Calculated properties

Task: estimate the r2SCAN meta-GGA result for Pd2Si (P-62m) (remark: not checked against measurements).
Answer: bulk ballistic G/A along [1-210] (T = 300 K) 0.357 ×10¹⁵ S/m²